[DFT (r2SCAN)] hexagonal V₇Ru₆B₈ (P6/m): absorption of a small sphere in water (400 to 700 nm) = 8.1 μm²/μm³, absorption of a small sphere in water (700 to 1350 nm) = 3.0 μm²/μm³